InSbS [C2/m], Sb vacancy
functional: r2SCAN+rVV10 with HSE06 band edges
zero phonon line (electron capture at charge 0): 0.88 eV
relaxation energy (electron capture at charge 0): 0.22 eV
mean phonon energy (electron capture at charge 0): 17 meV
lower bound on the Huang Rhys factor (electron capture at charge 0): 12.5
classical barrier to nonradiative capture (electron capture at charge 0): 0.51 eV
emission peak if radiative (electron capture at charge 0): 0.66 eV